r²SCAN gives Na2S4O6·2H2O (#5) an elastic modulus c46 of 0.7 GPa.

r2SCAN+rVV10 and r2SCAN predicts that Sn3As4 (#215) has an elastic modulus c11 of 68.2 GPa, an elastic modulus c12 of 33.3 GPa and an elastic modulus c44 of 34.3 GPa.

r2SCAN+rVV10 and r2SCAN gives Ag2CdSiTeSe3 (#8) an elastic modulus c46 of 0.1 GPa.

r²SCAN gives Zn2ScSbO6 (#146) an elastic modulus c11 of 326 GPa, an elastic modulus c12 of 151 GPa, an elastic modulus c13 of 123 GPa, an elastic modulus c33 of 270 GPa, an elastic modulus c44 of 80.5 GPa and an elastic modulus c14 of -3.8 GPa.